{"compound": "Si", "system": "Te–Te complex (Te_Si–Te_Si), charge +2, atom: Te with 3 Si at 2.58 Å, part of the defect", "method": "PBEsol ΔSCF on r²SCAN geometries", "remark": "such values missed their lab check, which had only other elements; one k-point can split like atoms by about 0.3 eV", "core-level Te 3d binding-energy shift (relative to Te on Si's site at charge +2) [eV]": -0.70}
{"compound": "AlCl3F adsorbed on Al-terminated Al3Ta(110) precovered with 8.6 F per nm²", "system": "1.4 nm² cell", "method": "rev-vdW-DF2", "remark": "the surface itself rearranges; an adsorbed state may be short-lived", "net Bader charge on the adsorbate [e]": -0.88, "work function change on adsorption [eV]": 0.32, "highest harmonic wavenumber of the adsorbate [cm-1]": 598}
{"compound": "pristine MgO(100)", "system": "ordered monolayer of the thiol C8H18S (R-SH → RS* + H*, R = octyl, H* on a surface anion), grafting density 3.25 molecules/nm², 2 per simulation cell", "method": "rev-vdW-DF2", "remark": "this kind of calculation missed its lab check; protons moved, so the layer isn't quite the equation's product", "monolayer thickness (from the uncoated surface's top atom to the molecules', not counting H) [Å]": 8.5}
{"compound": "Ga-Zn-O in the amorphous phase (Ga:Zn at. ratio 1:2)", "system": "Ga atom (bonded to 4 O; 3.34 Å from the defect) at an O vacancy (charge +2; the missing O was bonded to 1 Ga and 2 Zn; nearest metals Zn at 2.1 Å, Zn at 2.1 Å, Ga at 2.5 Å, Zn at 2.9 Å and Zn at 3.3 Å)", "method": "r2SCAN", "remark": "not checked against measurements; a learned potential made the glass; includes a lasting rearrangement of the glass; without the cell's charged background, about 0.2 eV higher per unit of positive charge; with the core hole its sign may differ", "initial-state Ga 1s binding-energy shift (relative to its element's mean in the defect-free film) [eV]": 0.09, "initial-state Ga 1s binding-energy shift (relative to the same atom without the defect) [eV]": 0.02}
{"compound": "wurtzite AlN", "space_group": "P63mc", "system": "Pd on Al's site, charge +1, spin 1, about C3v symmetry, nucleus: Al with 4 N at 1.87 to 1.89 Å, 3.18 Å from the atom with the most spin, mean of 6 alike", "method": "HSE06", "quadrupole coupling eQVzz/h of ²⁷Al [MHz]": -2.60, "field-gradient asymmetry η": 0.73, "net spin on the atom (in its Voronoi cell) [electrons]": 0.009, "net d spin on the atom (in its PAW sphere) [electrons]": 0.004}
{"compound": "polar orthorhombic Pca2₁ Hf0.5Zr0.5O2 with Sr on an Hf site paired with a vacant O site at the 180° domain wall on (100)", "system": "tetragonal pattern inverted, polar layers in registry, alternating-layer cation order along c, q = 0, defect sites (0, 0, 0) and (0.25, -0.25, 0.25) in the nonpolar reference cell, 3-coordinate O site, 1 complex per 51 Å² of DW", "method": "LDA on r²SCAN+rVV10 geometries", "remark": "not checked against measurements", "size of its energy difference between the two domains [eV]": 0.005}
{"compound": "gaseous [CuCl]2", "system": "name: copper monochloride dimer", "method": "G0W0@ωB97X-D3(BJ)//ωB97X-D3(BJ)", "remark": "not checked against measurements", "binding energy of occupied level 7 (counted from the highest, with levels of like energy grouped) [eV]": 10.6, "binding energy of occupied level 8 (counted from the highest, with levels of like energy grouped) [eV]": 11.0, "binding energy of occupied level 9 (counted from the highest, with levels of like energy grouped) [eV]": 12.0, "binding energy of occupied level 10 (counted from the highest, with levels of like energy grouped) [eV]": 12.1, "binding energy of occupied level 11 (counted from the highest, with levels of like energy grouped) [eV]": 12.9, "binding energy of occupied level 12 (counted from the highest, with levels of like energy grouped) [eV]": 13.0}
{"compound": "clean (110) surface of molybdenum", "system": "band of the W-F stretch of F bonded to Mo and W (2 modes per cell) at the reacting site after the step WF6 → WF5* + F*, supercell cross-section 1.1 nm²", "method": "rev-vdW-DF2", "remark": "the product may have lower forms", "mean length of the stretching bonds [Å]": 1.993}
{"compound": "fivefold site on the (01-12) surface of GaF3", "system": "reaction Ga* + 3 F* + 3 NH3(g) → Ga vacancy + Ga(NH2)3(g) + 3 HF(g) at a top Ga atom (originally bonded to 5 F), 2.01 nm^2 surface supercell", "method": "ωB97M-V//r²SCAN+rVV10", "remark": "r2SCAN+rVV10 missed its lab check on which materials etch", "overall reaction energy per atom removed [eV]": 5.85}
{"compound": "rutile TiO2", "space_group": "P42/mnm", "system": "Cu on Ti's site, net spin 1 μB at charge -2 and 0 μB at charge -3", "method": "r2SCAN", "remark": "depends on the cell's size; the host also self-traps holes; such energies were too low in their lab check", "vertical emission energy if radiative (hole capture at charge -3) [eV]": 1.12}
{"compound": "adsorbate-free β-Si3N4(0001)", "system": "C atom (bonded to 2 H, O and C; C-O 1.41 Å, C-C 1.51 Å; one of 2 alike) of intact adsorbed Si(OEt)4, surface concentration Γ = 0.67 nm⁻²", "method": "HSE06 ΔSCF on r²SCAN+rVV10 geometries", "remark": "not checked against measurements; the surface is metastable, as it has a lower form; partly dissociated, with a bond stretched by over 18%", "core-level C 1s binding-energy shift (relative to C bonded to 2 H, O and C in gaseous Si(OEt)4) [eV]": 0.46}
{"compound": "decomposition of surface-bound Ir(CH2CHCH2)3 to surface-bound Ir(CH2CHCH2)2(CH2CCH2) and H on Ir(211) with 7.7 coadsorbed CO per nm²", "system": "cell cross-section 1.82 nm^2", "method": "RPBE//rev-vdW-DF2", "remark": "the reactant is unbound in this method, so this means little", "activation barrier from the adsorbed reactant [eV]": 1.23}